DFT results

Task: estimate the RPBE + dilute-defect thermodynamics result for RhSi (P2<sub>1</sub>3) (Rh-rich by 0.2 at.%) (remark: the same calculation in r2SCAN missed its lab check on diffusion in compounds; a lower path may exist).
Answer: effective activation energy for diffusion via the Si antisite-vacancy pair at 300 °C (formation + migration) 9.92 eV and total effective activation energy for diffusion by vacancy pairs (divacancies) at 300 °C, formation plus migration 3.06 eV

Q: What does RPBE + dilute-defect thermodynamics give for Pd<sub>2</sub>Si (P-62m) (Si-rich by 0.2 at.%) (remark: the same calculation in r2SCAN missed its lab check on diffusion in compounds; a lower path may exist; the crystal distorts easily, so it may depend on the cell)?
A: The effective activation energy for diffusion along c via the Si antisite-vacancy pair at 300 °C (formation + migration) is 2.48 eV.

Q: What does RPBE + dilute-defect thermodynamics give for LuSi (Cmcm) (Si-rich by 0.2 at.%) (remark: the same calculation in r2SCAN missed its lab check on diffusion in compounds; a lower path may exist)?
A: The effective activation energy for diffusion along c via the Si antisite-vacancy pair at 300 °C (formation + migration) is 1.97 eV.